compound, system, method, remark, "EB(Mo 3d5/2) (EF = 0, calibrated to one experimental line) [eV]", molybdenum 3d5/2 core-electron binding energy shift (ΔCEBE) from the same level in the substrate [eV]
uncovered (110) face of molybdenum, "surface Mo atom (bonded to 10 Mo, and to C of the adsorbate; level with the adsorbate-free surface's top heavy atom) beside intact adsorbed 1,2,4-triazole, at a coverage of 0.89/nm²", PBEsol ΔSCF on r²SCAN+rVV10 geometries, "its lab check passed, but had no case like this", 227.69, -0.21